tetragonal (P42/nmc) ZrO2 with Al on 3.12% of the cation sites and Ta on 3.12% of the cation sites (stress-free, one quasi-random Zr30AlTaO64 cell) was studied in GGA-PBEsol (remark: the same calculation in r2SCAN+rVV10 missed its lab check), where its mean static dielectric constant at fixed strain equals 57.5, its minimum principal value of the static relative permittivity tensor at fixed strain equals 19.9, its intermediate principal static dielectric constant (strain-clamped) equals 70.8 and its largest eigenvalue of the static dielectric tensor at fixed strain equals 81.8.

Within r2SCAN on r2SCAN+rVV10 geometries, a Mo atom (bonded to 2 O and 2 Cl, and to 2 O of the surface) of intact adsorbed MoO2Cl2 on hydroxylated (1̄11) surface of monoclinic ZrO₂ with 4.5 bridging OH groups per nm² (0.75 nm⁻² coverage) (remark: a bond of the surface opens) is found to have a ground-state partial charge on Mo from Bader analysis of 2.62 e.

Within r²SCAN, a Zn atom (bonded to 5 O; 3.72 Å from the defect) at an O vacancy holding one H (charge +1; as H on metal; the missing O was bonded to 2 In and 2 Zn; nearest metals In at 1.9 Å, Zn at 1.9 Å, In at 2.4 Å, Zn at 2.4 Å and Zn at 3.7 Å) in amorphous mixed oxide of indium, gallium and zinc in the atomic proportions 2:1:3 (remark: not checked against measurements; a learned potential made the glass; without the cell's charged background, about 0.2 eV higher per unit of positive charge; with the core hole its sign may differ) is found to have a Zn 1s BE shift (initial state only) vs. mean Zn BE of the defect-free film of -0.13 eV and a ΔEB(Zn 1s, initial state) with respect to the same site in the defect-free cell of 0.03 eV.

Within optB88-vdW//rev-vdW-DF2, Ru(CH2CHCHCH2) adsorbed on Ru(0001) (remark: the same calculation in rev-vdW-DF2 missed its lab check) is found to have a reaction energy of formation from solid ruthenium, gaseous CH₄ and gaseous H₂ of 3.83 eV.

Within ωB97M-V/SMD//B3LYP-D4, the Si–O bond-breaking step in the wet etching of SiO₂ (modeled by the Si(OH)₃-OSiH₃ cluster) by aqueous HF with H₃PO₄ (associative reaction path, 1 M etchant as a preformed complex, 3 added explicit waters) (remark: this method missed its lab check; the change with temperature is unreliable) is found to have a ΔG‡(80 °C, largest rise from reactants or any earlier minimum) of 64.3 kJ mol⁻¹, a log10 of the per-bond transition state theory rate in s⁻¹ at 80 °C with 1 M preformed etchant complex of 3.4, a ΔG‡(160 °C, largest rise from reactants or any earlier minimum) of 82.2 kJ mol⁻¹ and a log10 of the per-bond transition state theory rate in s⁻¹ at 160 °C with 1 M preformed etchant complex of 3.0.

Si dopant on the Hf site at the 180° (100) domain wall in orthorhombic Pca2_1 HfO₂ (unflipped tetragonal distortion, zero polar-layer shift across the wall, q = 0, defect at x = 0, y = 0, z = 0 of the nonpolar parent cell, areal density 1/(51 Å²) on the wall, wall migration with oxygen remaining in the same tetrahedral hole) was studied in r2SCAN on r2SCAN+rVV10 geometries (remark: not checked against measurements; the fixed cell favours places midway through a step; depends on the cell's width), where its overall energy barrier for the domain wall to pass the defect, easier direction equals 1.008 eV and its highest overall energy barrier for domain-wall motion past the defect in the harder direction equals 1.015 eV.

The band of the antisymmetric N-C stretch of CH3 bonded to N (mixed with the rock of CH3 bonded to N; skeletal bend at Si bonded to two C, N and O; one mode per cell) at the reacting site after the step O-H* + SiMe2(NMe2)2 → O-SiMe2(NMe2)* + HNMe2 on hydroxylated monoclinic HfO2(-111), with 2.3 terminal OH and 2.3 bridging OH per nm² (1.3 nm² cell) was studied in r2SCAN+rVV10 (remark: such values missed their lab check in r2SCAN+rVV10; the product may have lower forms), where its harmonic vibrational wavenumber ν̃ equals 1034 1/cm.

Within r2SCAN on r2SCAN+rVV10 geometries, a freestanding anatase (I41/amd) TiO₂ (001) slab with 6 cation layers (2×2 in-plane cell, uptake of 6 H₂O per face per 57 Å²) (remark: the same calculation in r2SCAN+rVV10 missed its lab check) is found to have a surface formation energy (mean of both faces, relative to the crystal and free H2O at 0 K) of -0.46 J/m² and a mean H₂O uptake energy per molecule, relative to the adsorbate-free film (negative if downhill) of -0.970 eV.